DFT results

DFT-PBEsol gives Pt3Tl2SeS [R3m] a density of states within about 0.2 eV of the Fermi energy of 0.641 states/eV per atom, a stiffness matrix element C11 of 85.89 GPa, a stiffness matrix element C12 of 87.79 GPa, a stiffness matrix element C13 of 51.44 GPa, a stiffness matrix element C33 of 85.07 GPa and a stiffness matrix element C44 of 14.59 GPa. r²SCAN+rVV10 gives MnCo4MgAl2 [Pmmm] (remark: doubtful) a density of states within about 0.2 eV of the Fermi energy of 0.412 states/eV per atom, a degree of spin polarisation around E_F of 43.42 % and a maximum local spin moment of 3.161 μ_B. DFT-PBEsol predicts that Ti4AuAsN2 [P-6m2] has a density of states within about 0.2 eV of the Fermi energy of 0.479 states/eV per atom. revTPSS gives TiNiGe [P-62m] (+1.6% biaxial strain in the (10-10) plane, other dimensions held) a density of states within about 0.2 eV of the Fermi energy of 0.680 states/eV per atom. DFT (LDA) predicts that Cr3Pt [Pm-3m] has a density of states within about 0.2 eV of the Fermi energy of 1.175 states/eV per atom and an average v_F of 4.034 10⁵ m/s. BEEF-vdW predicts that Zr4C2PSe [P-6m2] (using the Ti4C2PSe cell parameters) has a density of states within about 0.2 eV of the Fermi energy of 0.341 states/eV per atom. DFT-r2SCAN gives Sb2RuFeO6 [Cm] (-4.5% axial strain in the [100] direction) a density of states within about 0.2 eV of the Fermi energy of 0.303 states/eV per atom, a degree of spin polarisation around E_F of -99.81 %, a maximum local spin moment of 4.048 μ_B, an energy relative to the unstrained structure of 9.036 meV/atom and a uniaxial tensile stress (negative in compression) of -4.620 GPa. DFT (LDA) predicts that TiMo2SiN2 [P4mm] has a density of states within about 0.2 eV of the Fermi energy of 0.899 states/eV per atom. DFT-r2SCAN predicts that Ti5MoCu4 [P4/mmm] has a density of states within about 0.2 eV of the Fermi energy of 0.774 states/eV per atom, a degree of spin polarisation around E_F of -2.46 % and a maximum local spin moment of 0.772 μ_B. DFT-HSE06 gives PdSi [Pm-3m] a density of states within about 0.2 eV of the Fermi energy of 0.281 states/eV per atom, an average v_F of 10.62 10⁵ m/s and a total energy with respect to the Pnma structure of 306.3 meV/atom. DFT-PBEsol predicts that HfZrAl2N4 [R3m] has a density of states within about 0.2 eV of the Fermi energy of 0.122 states/eV per atom. AM05 gives Si [Pm-3m] (+1.5% biaxial strain in the (001) plane) a density of states within about 0.2 eV of the Fermi energy of 0.427 states/eV per atom and an average v_F of 13.19 10⁵ m/s. DFT-r2SCAN predicts that Ca4Pd3PtZn2 [C2] has a density of states within about 0.2 eV of the Fermi energy of 0.384 states/eV per atom, a shear modulus (VRH average) of 30.10 GPa, a Young's modulus (Voigt–Reuss–Hill average) of 79.38 GPa, a polycrystalline Poisson's ratio ν (Hill average) of 0.319, a longitudinal wave speed c_L in a polycrystal of 4.223 km/s and a transverse wave speed c_T in a polycrystalline solid of 2.179 km/s. DFT-PBEsol predicts that TaNbIr [Fmmm] has a density of states within about 0.2 eV of the Fermi energy of 0.828 states/eV per atom, a shear modulus (VRH average) of 81.55 GPa, a Young's modulus (Voigt–Reuss–Hill average) of 220.4 GPa, a polycrystalline Poisson's ratio ν (Hill average) of 0.351, a longitudinal wave speed c_L in a polycrystal of 4.854 km/s and a transverse wave speed c_T in a polycrystalline solid of 2.325 km/s. BEEF-vdW gives ZrNbCrC [P-6m2] a density of states within about 0.2 eV of the Fermi energy of 1.062 states/eV per atom, a degree of spin polarisation around E_F of -0.61 % and a maximum local spin moment of 0.908 μ_B. DFT-PBEsol gives MgPd6In [P4/mmm] a density of states within about 0.2 eV of the Fermi energy of 0.980 states/eV per atom, a shear modulus (VRH average) of 44.86 GPa, a Young's modulus (Voigt–Reuss–Hill average) of 123.2 GPa, a stiffness matrix element C11 of 189.6 GPa, a stiffness matrix element C12 of 147.5 GPa and a stiffness matrix element C13 of 147.8 GPa.